Calculated properties

- amorphous InGaZnO4 quenched at 3 K/ps, O atom (bonded to 2 In and 2 Ga; 3.16 Å from the defect) at an O vacancy holding one H (charge -1; as H on metal; the missing O was bonded to 1 In, 1 Ga and 2 Zn; nearest metals Zn at 1.6 Å, Zn at 1.9 Å, Ga at 2.2 Å, In at 2.6 Å and Ga at 3.0 Å): r²SCAN (remark: not checked against measurements; a learned potential made the glass; metals trap two of the electrons, and in HSE06 such forms are almost never as stable as charge +1; without the cell's charged background, about 0.2 eV higher per unit of positive charge; with the core hole its sign may differ) initial-state O 1s core-level shift (CLS) from the mean O binding energy in the defect-free film -0.04 eV, O 1s binding energy shift without final-state effects, relative to the same atom in the absence of the defect 0.23 eV